Computed values

MgAg2SiS4 (I-42m, tetragonal) by MS0 (remark: doubtful: it includes the strain energy of another functional's geometry) -> energy of formation -0.69 eV/atom
YInSe2 (R-3m, rhombohedral), Hf(Y), substitution level 1/7 by revTPSS (remark: doubtful: the moment doesn't fit the electron count, so bands are partly filled on this k-mesh) -> net spin moment of the cell 0.744 μB, largest spin moment on one atom 0.174 μB
YRh4Ga2Al (R-3m, rhombohedral) by MACE-MPA-0 (machine-learned potential) -> elastic constant C44 54.84 GPa, Poisson's ratio (Hill average) 0.353, longitudinal speed of sound in a polycrystal 5.017 km/s, transverse speed of sound in a polycrystal 2.394 km/s, elastic Debye temperature 322.6 K
Zr2MoCu (Fm-3m), neutral H interstitial, 32-atom cell, from the pure elements by r²SCAN+rVV10 -> defect formation energy -0.35 eV
kesterite-type CZGeS, Mn(Zn), substitution level 1/5 by LDA -> calculated widest gap near the Fermi level 0.540 eV, calculated gap between filled and empty levels 0.540 eV; vs expt.: undoped Cu2ZnGeS4 (kesterite, I-4): band gap 1.85 eV (direct)
Pd2AuAg2In2(100) slab (C2/m, monoclinic), 9.1 Å thin film by GGA-PBEsol -> density of states within about 0.2 eV of the Fermi level 0.390 states/eV per atom
Rh2NiAl4(0001) slab (R-3m, rhombohedral), 6.7 Å thin film by r²SCAN -> work function 4.25 eV
CuGa5Te8 (P-42m), neutral Cu-on-Ga antisite (site 1 of 2), 28-atom cell, from the pure elements by N12 (remark: doubtful: it includes the strain energy of another functional's geometry) -> defect formation energy 0.91 eV
ZrTi2Se6 (C2/m, monoclinic), 2D sheet, layer count 1 by HISS+SOC -> calculated band gap 0.60 eV
TiWCr2N2(110) slab (P4mm, tetragonal), 6.2 Å thin film by r²SCAN -> mean distance to the nearest neighbour 1.996 Å, distance between the film's outermost nuclei 4.539 Å, shortest distance between two atoms 1.930 Å
MgCuAs, (11-20)-cut slab, thickness ≈ 8 Å, indices referred to the ordered cell, Cd substituted for the outermost Mg by GGA-PBEsol -> ionization energy 4.66 eV
Sn3Ge3Si5C (Cm, monoclinic) by PET-OMat-S (machine-learned potential) -> shear modulus (Hill average) 41.62 GPa, Young's modulus (Hill average) 103.6 GPa, highest zone-centre vibration of the computed cell 509.0 cm⁻¹, energy of mixing from Sn6Si5C and Ge6Si5C in the Cm structure -2.181 meV/atom, Poisson's ratio (Hill average) 0.244, Vickers hardness (empirical estimate) 6.285 GPa
La5IrGa2(100) slab (Pbam, orthorhombic), 7.9 Å thin film by HSE12s -> density of states within about 0.2 eV of the Fermi level 0.907 states/eV per atom
ordered SnTe0.25S1.75 (P3m1, trigonal) by LDA (remark: doubtful: it relaxed to a cell whose proportions differ from the given one's by over 8%) -> volume 22.8 Å³/atom
YScPd2Ga2 (P-3m1), (11-20) surface, 4.4 Å film by WC -> density of states within about 0.2 eV of the Fermi level 0.724 states/eV per atom
Ti4Mo(100) slab (I4/m, tetragonal), 3.6 Å thin film by HISS -> calculated band gap 0.00 eV
MnCo2NiPt4 (Fmm2) by r²SCAN -> density of states within about 0.4 eV of the Fermi level 0.761 states/eV per atom, spin polarisation near the Fermi level -46.92 %, largest spin moment on one atom 3.913 μB, energy of mixing from MnCo2Ni5 and MnCo2Pt5 in the Fmm2 structure -35.81 meV/atom
Sc3Ru2In3 (P31m, trigonal), In(Sc)[0], 24-atom cell, μ_i = μ_i(pure element) by r²SCAN+SOC -> defect formation energy 1.31 eV
TiNb2WC2 (Pm), neutral C vacancy (next to 2 Nb, 1 Ti and 3 W), 24-atom cell, from the pure elements by GGA-PBEsol -> defect formation energy 2.65 eV
TiSiGe (Fdd2) by r²SCAN -> volume 14.9 Å³/atom
SrAgAl2Si (Imm2, orthorhombic) by PET-MAD-S 1.6 (machine-learned potential) -> shear modulus (Hill average) 43.18 GPa, Young's modulus (Hill average) 106.7 GPa, Poisson's ratio (Hill average) 0.236, longitudinal speed of sound in a polycrystal 5.303 km/s, transverse speed of sound in a polycrystal 3.118 km/s, elastic Debye temperature 374.4 K
Na2HSI (P21/m), P substituting for S, 1 in 8 by HSE -> calculated widest gap near the Fermi level 2.053 eV, calculated gap between filled and empty levels 1.522 eV, net spin moment of the cell 1 μB
V9Te5Se3 (P1, triclinic) by r²SCAN (remark: doubtful: it includes the strain energy of another functional's geometry) -> energy of mixing from V9Se8 and V9Te8 in the P1 structure 17.57 meV/atom
DyCu4In (F-43m, cubic) by r²SCAN -> density of states within about 0.4 eV of the Fermi level 0.870 states/eV per atom, spin polarisation near the Fermi level -77.43 %, largest spin moment on one atom 4.842 μB
Zn2In2O5 (R3m), (11-20) surface, 3.4 Å film by r²SCAN+D3(BJ)-ATM -> surface energy 1.00 J/m2
UCu2P2O10 (C2/m, monoclinic), P(Cu)[0], 30-atom cell, μ_i = μ_i(pure element) by GGA-PBEsol -> defect formation energy -0.52 eV
BaRu2Ge2(010) slab (Fddd, orthorhombic), 10.5 Å thin film by r²SCAN -> density of states within about 0.2 eV of the Fermi level 0.593 states/eV per atom
KNbO3 (Pm), Rh substituting for Nb, 1 in 6 by HSE -> calculated gap between filled and empty levels 1.572 eV, net spin moment of the cell 2 μB, largest spin moment on one atom 1.020 μB
Cd2HgO3(010) slab (Imm2, orthorhombic), 5.4 Å thin film by HSE (remark: doubtful: it includes the strain energy of another functional's geometry) -> surface energy 0.79 J/m2
Hf3Sb (P1, triclinic), As(Sb), substitution level 1/8 by HSEsol -> density of states within about 0.4 eV of the Fermi level 0.463 states/eV per atom
CaRhCoP2(100) slab (I-4m2, tetragonal), 3.9 Å thin film by optPBE-vdW -> density of states within about 0.2 eV of the Fermi level 0.723 states/eV per atom, largest spin moment on one atom 0.000 μB
HfSn3S4Se4 (P1, triclinic), Te(S) (site 1 of 3), substitution level 1/12 by rVV10 -> calculated gap between filled and empty levels 0.127 eV